First-principles data

We ran HSE06-D3(BJ)//r2SCAN+rVV10 on methanesulfonic acid adsorbed on amorphous Al₂O₃ surface with an OH density of 7.2 nm⁻² (surface cell area 1.11 nm²) (remark: not checked against measurements; one patch of a glass that a learned potential made; the slab has a lower form) and found that its molecular ΔE_ads (negative for binding) is -1.45 eV.
When a freestanding WS₂ monolayer with adsorbed H₂O (0.72 intact molecules per nm²) is calculated with RPBE-D3//r2SCAN+rVV10 (remark: not checked against measurements), the adsorption energy, negative when adsorption is favourable is -0.15 eV.
When the gas-phase oxidative addition Rh(CH2CHCH2)(CO)2 + HI → RhH(CH2CHCH2)I(CO)2 is calculated with CCSD(T)//ωB97X-D3(BJ) (remark: the same calculation in ωB97M-V missed its lab check on activation energies; part of the path wasn't followed, so the barrier may be higher; its basis overbinds saddles with such heavy atoms, so the barrier is probably too low), the enthalpic barrier at 298 K from infinitely separated reactants along the singlet reaction path is -14.3 kJ/mol.
We ran DFT-LDA on m-HfO₂ (space group P21/c) with uncompensated oxygen vacancies at 3.12% of oxygen sites (sharing the in-plane lattice of the polar phase's (111) film at -2% biaxial strain, in the orientation where its own energy is lowest, Hf₃₂O₆₂ computational cell) (remark: not checked against measurements; the monoclinic phase is strongly distorted) and found that its one third of the trace of the static dielectric tensor at fixed strain is 21.5, its static relative permittivity perpendicular to the film, strain fixed, long axis ~55° and twofold axis ~55° from the normal, normal in its acute angle is 19.5, its mean optical dielectric constant is 5.50, its lowest principal low-frequency permittivity at constant strain, electronic plus ionic is 15.5, its intermediate principal low-frequency dielectric constant at constant strain, ionic plus electronic is 20.3 and its maximum principal value of the clamped static dielectric tensor (constant strain) is 28.6.
When diffusion of the Si vacancy along the Σ11 (113)[1-10] symmetric tilt grain boundary in fluorite CoSi2 is calculated with RPBE (remark: not checked against measurements), the E_seg relative to the same defect in bulk CoSi₂ (negative = bound) is -1.41 eV.
We ran DFT (PBEsol) on Ti at the Σ7 (321)[-111] symmetric tilt grain boundary in fcc Cu (one solute atom per 0.96 nm²) (remark: the same calculation in r2SCAN missed its lab check) and found that its min E_seg vs. substitutional solute in bulk Cu (E_seg < 0: segregation favored) is -0.58 eV.
We ran LAK on r2SCAN geometries on an O atom (bonded to 4 In; 3.81 Å from the defect) at an O vacancy (charge 0; the missing O was bonded to 2 In and 2 Zn; nearest metals Zn at 1.6 Å, Zn at 1.8 Å, In at 1.9 Å, In at 2.8 Å and Zn at 2.9 Å) in amorphous In-Zn oxide (In:Zn = 1:3) (remark: such values missed their lab check; a learned potential made the glass) and found that its C_Q (e²qQ/h) of ¹⁷O is 3.32 MHz.
We ran r2SCAN+rVV10 on atomic O adsorbed on bare hexagonal La2O3(0001) (coverage 0.83 per nm²) and found that its surface deformation energy is 0.72 eV, its E_int between the deformed adsorbate and surface is -3.56 eV, its nonlocal dispersion contribution to the adsorption energy is -0.08 eV, its change in zero-point energy upon adsorption is 0.07 eV and its maximum harmonic frequency of the adsorbate is 924 cm-1.
When the fluorine–rhenium neutral-atom pair in isolation (energetically most favorable electronic state identified) is calculated with scalar-relativistic r2SCAN, the energy of the HOMO with the atoms 0.5 Å apart is -3.96 eV, the energy of the HOMO with the atoms 0.6 Å apart is -3.43 eV, the energy of the HOMO with the atoms 0.7 Å apart is -3.84 eV, the energy of the HOMO with the atoms 0.8 Å apart is -4.15 eV, the energy of the HOMO with the atoms 0.9 Å apart is -4.46 eV and the energy of the HOMO with the atoms 1 Å apart is -4.73 eV.
We ran optB88-vdW//r2SCAN+rVV10 on H2 adsorbed on methylated amorphous SiO2 (a model of SiOCH), with 2.8 Si-CH3 and 1.4 OH per nm², carrying the product of O-H* + MoF6 → O-MoF5* + HF (1.45 nm² cell) (remark: not checked against measurements; one patch of a glass that a learned potential made; the slab may have a lower form) and found that its molecular ΔE_ads (negative for binding) is -0.15 eV.
We ran LAK on Ir3Sn7 (Im-3m) (r2SCAN structure) (remark: its Fermi surface is small, so slight doping could change this greatly) and found that its Fermi velocity averaged over the Fermi surface is 2.76 ×10⁵ m/s.
We ran rev-vdW-DF2 on cyclo[C(CH₂CH₃)(SiH)CHCHCHCH] on Ni-terminated δ-Ni₂Si(100) (axes b < a < c) and found that its nearest surface Ni distance from adsorbate Si is 2.28 angstrom, its nearest-neighbour distance from adsorbate Si to surface Si is 2.61 angstrom, its nearest surface Ni distance from adsorbate H is 1.57 angstrom, its nearest surface Ni distance from adsorbate C is 2.09 angstrom, its max. C-C bond length (adsorbate) is 1.56 angstrom and its C-Si bond length of the adsorbed species is 1.97 angstrom.
When Gaᵢ migration in cubic Y₂O₃ (Ia3̄) (path: the lowest for long-range travel, charge +1) is calculated with HSE06 hybrid DFT (remark: a rival form or path lies close; not checked against measurements), the migration volume (positive if pressure raises the barrier) is 5.6 Å3, the strain derivative of the migration barrier for biaxial strain in the (001) plane (tensile positive), minimum over orientations is -102 meV/%, the dE_m/dε for in-plane biaxial strain, (001) plane (ε > 0 in tension, max. over orientations) is 15 meV/%, the lowest (signed) strain coefficient of the migration energy among orientations, under uniaxial tension along [110] is -41 meV/% and the (∂Em/∂ε)_max over orientations, uniaxial stress along [110], tension positive is 14 meV/%.
We ran CCSD(T)//PBE0-D3(BJ) on the gas-phase reaction [GaH2(SH)]2 → 2 GaH2(SH) (remark: not checked against measurements) and found that its dissociation enthalpy at 298 K is 122.2 kJ/mol.
When gaseous InH2F (name: fluorodihydridoindium) is calculated with binary-encounter-Bethe (BEB) theory on Hartree-Fock orbitals with an ωB97M-V threshold (remark: not checked against measurements), the total ionization cross section at an incident electron energy of 100 eV is 5.47 Å², the total ionization cross section at an incident electron energy of 200 eV is 4.81 Å², the total ionization cross section at an incident electron energy of 500 eV is 3.12 Å² and the total ionization cross section at an incident electron energy of 1000 eV is 1.99 Å².
When a Ga dangling bond backed by two As atoms and one O atom near the Al₂O₃ interface with the cation-terminated (001) face of In₀.₅Ga₀.₅As (0.5 Å into the In0.5Ga0.5As from interface 2, the lower cation-terminated (001) face of In0.5Ga0.5As against Al2O3, total charge 0, reaction: Ga• + HCl → Ga-Cl + H) is calculated with r2SCAN meta-GGA (remark: one path at one site in one model; the dangling bond's spin starts on another atom; the released atom ends up bonded, not free; not checked against measurements), the forward reaction barrier is 0.06 eV.
We ran scalar-relativistic CCSD(T) on the copper–technetium neutral-atom pair in isolation (lowest electronic state found, unrestricted calculation) (remark: unlike r2SCAN's) and found that its twice the total spin projection (2S_z) at 0.5 Å is 0.00.
We ran rev-vdW-DF2 on CHCCCH adsorbed on the Mo (321) facet (remark: this method missed its lab check on binding energies) and found that its harmonic Gibbs free energy of adsorption at 10 Pa and 200 °C is -4.37 eV, its harmonic Gibbs free energy of adsorption at 10 Pa and 300 °C is -4.08 eV and its harmonic Gibbs free energy of adsorption at 10 Pa and 400 °C is -3.80 eV.
We ran B3LYP-D4/C-PCM on the fourth transition state in the aqueous cleavage of the Si-N bond of Si(NHSiH3)2F-NHSiH3 (a cluster model of silicon nitride) by water (helped by H2SO4) (3 further explicit waters, etchant at 1 mol/L, its parts already together, associative path; at this point: 2 H transfers) and found that its Si–N(leaving group) distance is 1.989 angstrom and its imaginary frequency (absolute value) is 413 cm-1.
When amorphous Pd₈₀Si₂₀ with one added Mo atom (initially placed in the largest voids and relaxed, averaged over sites) is calculated with PBEsol on r2SCAN geometries (remark: the same calculation in r2SCAN missed its lab check; a learned potential made the glass; the electronic state varies in some hops; single hops understate the barrier to diffusion), the minimum single-hop barrier is 0.97 eV.
We ran transition-state theory on rev-vdW-DF2//r2SCAN+rVV10 on the reaction F* + BF2* → BF3 (ligand's removal by a reducing agent's fragment; following BF3 → BF2* + F*; the grafted B is bonded to two W of the surface) on clean W(110) (1.13 nm² supercell) (remark: not checked against measurements; the products lie above the transition state) and found that its log10 k (k in s⁻¹) at 100 °C is 9.6, its log10 k (k in s⁻¹) at 200 °C is 10.2, its log10 k (k in s⁻¹) at 300 °C is 10.6 and its log10 k (k in s⁻¹) at 400 °C is 10.9.
We ran HSE06 hybrid DFT on the phosphorus vacancy (V_P) in InP (charge 0, spin 1/2, about D2d symmetry, nucleus: P with 4 In at 2.55 to 2.57 Å, 2.57 Å from the atom with the most spin, mean of 8 alike) (remark: this charge is never the stable one; a mean over unlike nuclei or directions) and found that its site spin magnetisation (Voronoi-cell integration) is 0.040 electrons, its s contribution to the site's PAW-sphere spin magnetisation is 0.004 electrons and its Np↑ − Np↓ in the atom's PAW sphere is 0.019 electrons.
We ran r2SCAN on r2SCAN+rVV10 geometries on a free-standing (010) film of 6 cation layers cut from non-polar orthorhombic (Pbcn) Hf0.5Zr0.5O2 (indexed on a 4.9 × 5.7 × 5.2 Å cell, Hf and Zr in alternate planes, with 2 H2O taken up on each face per 26 Å² cell) (remark: not checked against measurements; it may have no barrier to the lower form; only metastable) and found that its energy with respect to the bulk monoclinic (P21/c) phase and isolated H₂O at 0 K is 77.4 meV per cation.
We ran r2SCAN meta-GGA on aluminum-site cobalt (Co_Al) in AlAs (spin magnetic moments of 2 and 3 μB in charge states 0 and -1, respectively) (remark: the carrier changes its orbital on the way; such barriers missed their lab check, and real ones can be far lower) and found that its activation barrier for capture of a hole at charge -1, Marcus model is 0.11 eV.
When the gas-phase reaction Al(CH3CH(CH2)CH3)2Cp → Al(CH3CH(CH2)CH3)(CH3)Cp + CH3CHCH2 is calculated with rev-vdW-DF2//PBE0-D3(BJ) (remark: the same calculation in ωB97M-V missed its lab check on main-group barriers; a bond opens before this saddle, over an unknown barrier), the activation enthalpy of an individual reaction step at 298 K is 152.4 kJ/mol.
We ran HSE06-D3(BJ)//r2SCAN+rVV10 on the reaction SiH2Cl2(g) → SiH2Cl* + Cl* (dissociative adsorption) at the two atoms of one dimer (bare Si and bare Si) on H-precovered Si₀.₅Ge₀.₅(001)-(2×1), reaction site excepted (2.46 nm² supercell) (remark: r2SCAN+rVV10 missed its lab check on barriers; one random arrangement of the alloy) and found that its activation energy from the adsorbed state is 0.10 eV, its apparent activation energy (TS relative to the separated reactants) is -0.46 eV, its reverse activation energy is 2.07 eV and its overall energy barrier (largest rise from any state to a later one) is 0.10 eV.
When the reaction Mo(CO)6 → MoC6O6(NH2)* (in which the surface's Si-N bond parts, with what it took from the surface in brackets) at a full inhibitor layer of butanoic acid (bound by nPrCOOH + NH2* → C4H7O2* + NH3; 4.3 per nm²), less one molecule per cell, on amorphous Si₃N₄ with 4.3×10¹⁴ cm⁻² NH₂ and 4.3×10¹⁴ cm⁻² NH (surface cell area 1.16 nm², p = 10 Pa) is calculated with transition-state theory on r2SCAN+rVV10 (remark: not checked against measurements; its edge-sharing tetrahedra may be unusually reactive; one patch of a glass that a learned potential made; the slab has a lower form; with estimated vibrations), the base-10 logarithm of the Arrhenius A factor for reaction from the adsorbed precursor state in s⁻¹ at 250 °C is 12.2 and the common logarithm of the forward reaction rate coefficient (per second, from the adsorbed state) at 250 °C is -4.9.
We ran rev-vdW-DF2 on atomic C on the mixed Si/Ti-terminated Ti₅Si₃(0001) surface (remark: the program warned about an electronic state) and found that its net charge of the adsorbed species by Bader analysis is -1.95 e, its adsorption-induced work function shift Δφ for a surface area of 1.44 nm² per adsorbate is -0.08 eV and its maximum harmonic vibrational wavenumber of the adsorbate is 726 cm-1.
When the reaction Ta(HN(CH3)2)(N(CH3)2)3(NH)* → Ta(N(CH3)2)3(NH)* + HN(CH3)2* on N-terminated ε-TaN(10-11) is calculated with RPBE//rev-vdW-DF2, the reaction barrier measured from the adsorbed reactant is 0.22 eV.
When the gas-phase dissociative electron attachment e⁻ + PH2(tBu) → PH(tBu)⁻ + H is calculated with r2SCAN-D4//ωB97X-D3(BJ) (remark: not checked against measurements), the 0 K thermochemical threshold energy is 2.33 eV.
We ran r2SCAN+rVV10 on MoO₂Cl₂ adsorbed on TiN(111) whose next N layer is made up entirely of O, with one H per three O, attached to O (1.08 intact molecules per nm²) (remark: an idealized termination) and found that its surface deformation energy is 0.41 eV, its adsorbate distortion energy is 0.66 eV, its E_int between the deformed adsorbate and surface is -2.30 eV, its nonlocal dispersion contribution to the adsorption energy is -0.38 eV, its change in zero-point energy upon adsorption is 0.01 eV and its maximum harmonic frequency of the adsorbate is 910 cm-1.
We ran r2SCAN meta-GGA on N_O in amorphous In-Ga-Zn-O (In:Ga:Zn = 3:1:2) (O site with O–In bonds of 2.07, 2.13 and 2.15 Å before defect formation, εF at the CBM, μ = ½E(N₂) and ½E(O₂)) (remark: a learned potential made the glass; not checked against measurements, and a related check on crystals missed; one site in one model; in a larger cell the conduction band may take its electrons) and found that its formation energy at charge -1 is 5.09 eV.